DFT results

AcWN3 [P4mm], (100) surface by DFT-r2SCAN -> E$_{surf}$ 1.46 J/m^2
Mg4TiPd5 [Cmmm], (010) surface by DFT-r2SCAN -> E$_{surf}$ 1.10 J/m^2
Sc$_4$InGa [P-6m2], (21-30) facet by DFT-r2SCAN -> E$_{surf}$ 1.33 J/m^2
Mo$_2$Tc$_2$C$_3$ [P6$_3$/mmc], (10-12) facet by DFT-r2SCAN -> E$_{surf}$ 3.36 J/m^2